formula & case & method & remark & BE(C 1s) relative to E$_{vac}$ of the surface prior to adsorption (single-line experimental calibration) [eV] \\
\hline
α-cristobalite SiO2(101) with 4.9 single silanols per nm² & C atom (bonded to H, O and 2 C; one of 4 alike) of intact adsorbed Zr(OiPr)4, coverage 0.61 per nm² & r2SCAN ΔSCF on r2SCAN+rVV10 geometries & its lab check passed, but had no case like this; at best metastable, as a reacted form is lower & 291.36 \\
hydroxylated monoclinic HfO2(-111), with 2.3 terminal OH and 2.3 bridging OH per nm² & C atom (in C3NiO3; bonded to O and Ni, and to Hf of the surface) of the adsorbed product of the step Ni(CO)4 → Ni(CO)3* + CO, coverage 0.76 per nm² & r2SCAN ΔSCF on r2SCAN+rVV10 geometries & its lab check passed, but had no case like this; the product may have lower forms; less sure, as electrons probably drifted into a level that the hole pulls down & 292.30 \\